Computed values

With r2SCAN, we obtain for AlGa2P3 (space group #36) (ordering with Cmc21 symmetry, 44% of pairs unlike) (remark: doubtful: it includes the strain energy of another functional's geometry) a ΔHf of -0.58 eV per atom.

Calculations on WNbSe2Te2 (space group #156) with r2SCAN (remark: doubtful: it includes the strain energy of another functional's geometry) yield a ΔHf of -0.49 eV per atom.

With rev-vdW-DF2, we obtain for SnTiBa2O6 (space group #123) (4 GPa) a calculated direct gap Eg,dir of 2.978 eV.

With r2SCAN+rVV10, we obtain for FeRuBi2O6 (space group #12) (4.5 GPa) a density of states within about 0.2 eV of the Fermi energy of 0.306 states/eV per atom, a spin polarisation near the Fermi level of -83.23 % and a highest spin magnetic moment among all atomic sites of 3.985 μ_B.